Calculated properties

Compound, Space group, Method, Remark, Formation energy [eV/atom]
LaNb2Si2C, "P4/mmm, No. 123", MACE-MPA-0 (machine-learned potential), -, -0.7
BiScCl6, R-3, PET-OMat-S+D3(BJ) (machine-learned potential), -, -1.8
BaSr2CaHf2Ti2O12, "R3m, No. 160", MACE-MPA-0 (machine-learned potential), -, -3.4
Cu2MoO4, "C2/c, No. 15", BEEF-vdW, doubtful: it includes the strain energy of another functional's geometry, -1.3
Sc2Te2Se, "Immm, No. 71", HSE06, doubtful: it includes the strain energy of another functional's geometry, -1.6
Al3In2P2Sb3, "Cm, No. 8", PET-OMat-S (machine-learned potential), -, -0.2
MgCdHgS3, "C222, No. 21", r²SCAN, -, -0.9
CH2As4, "P1, No. 1", RPA@r2SCAN, -, 0.3